Computed values

Q: What does rev-vdW-DF2 give for TiF4 adsorbed on Al-terminated Al3Ti(110) precovered with 17.1 Al per nm² (1.4 nm² cell)?
A: The smallest bond length between F of the adsorbate and Al of the surface is 1.87 Å and the longest intra-adsorbate Ti-F bond length is 1.97 Å.

Q: What does rev-vdW-DF2 give for the HF adsorbate on the RhAl(110) slab with mixed Al–Rh termination and a pre-existing F adlayer of 9.9 atoms/nm² (supercell area of 1.01 nm²) (remark: the surface itself rearranges; the layer rearranges into a lower form than its reference; the layer has a lower arrangement that the search missed; the search may have missed a lower arrangement of the layer; may include a further rebuilding of the surface)?
A: The smallest bond length between F of the adsorbate and Al of the surface is 1.92 Å and the fluorine–hydrogen bond length in the adsorbate is 1.05 Å.